{"compound": "Zr2Nb2B3", "space_group": "C2/m, #12", "method": "r2SCAN+rVV10", "atomic volume [Å³/atom]": 15.1}
{"compound": "Sc2VAsO8", "space_group": "Amm2, #38", "system": "in the unit cell of Sc2NbVO8", "method": "r2SCAN", "m_e* [m_0]": 1.91}